Calculated properties

Task: estimate the DFT-r2SCAN result for body-centered cubic Li (b.c.c. input cell).
Answer: N(E) within ~0.4 eV of EF 0.450 states/eV per atom

Q: What does DFT-PBE give for NbMo3 (Cmmm)?
A: The N(E) within ~0.2 eV of EF is 0.502 states/eV per atom and the Fermi velocity averaged over the Fermi surface is 6.847 10⁵ m/s.

Q: What does DFT-PBEsol give for Y2InN3 (P-3m1)?
A: The elastic stiffness constant C33 is 311.9 GPa, the elastic stiffness constant C44 is 80.62 GPa, the Poisson's ratio (Voigt–Reuss–Hill average) is 0.267, the longitudinal acoustic velocity (polycrystalline average) is 6.643 km/s, the transverse acoustic velocity vT in polycrystalline form is 3.746 km/s and the Debye temperature derived from elastic moduli is 519.0 K.

Q: What does PET-OMAD-S (machine-learned potential) give for L12 AuPd3 (Pm-3m)?
A: The average volume per atom is 15.1 A^3/atom.